a-InGaZnO₄, Ga atom (neighbours O at 1.85, 1.85 and 1.87 Å; H at 1.61 Å; nearest metal Zn at 2.93 Å; 1.61 Å from the defect) at an O vacancy holding one H (charge -1; as H on metal; the missing O was bonded to 1 Ga and 2 Zn; nearest metals Ga at 1.7 Å, Zn at 1.9 Å, Zn at 2.1 Å, Ga at 3.2 Å and Ga at 3.6 Å) by LAK on r2SCAN geometries (remark: such values missed their lab check; a learned potential made the glass; it may ionize in a larger cell; metals trap two of the electrons, and in HSE06 such forms are almost never as stable as charge +1) => ⁷¹Ga quadrupole coupling C_Q (eQV_zz/h) -8.5 MHz, EFG asymmetry parameter η 0.57